Computed values

## Pb<sub>7</sub>S<sub>3</sub>SeTe<sub>3</sub> (Cm), neutral lead-on-sulfur antisite defect (Pb<sub>S</sub>) (site 3 of 3), 42 atoms per supercell, pure elements as reference
PBEsol results
remark: doubtful
defect formation energy: 2.87 eV

## Ta<sub>2</sub>AuAl (100) (I4/mmm), 3.9 Å slab
r2SCAN results
work function: 4.15 eV